DFT results

[LDA+U] LiCdCoF6 [P-31c], spins alternating (0001) planes: calculated bandgap energy = 0.00 eV
[PBE] rhombohedral ordered OsGe0.25Si0.75 [R3], biaxial ε∥ = -3%, (11-20) plane (remark: doubtful: the gap is so narrow that the bands may be inverted): average electron effective mass = 0.78 m_0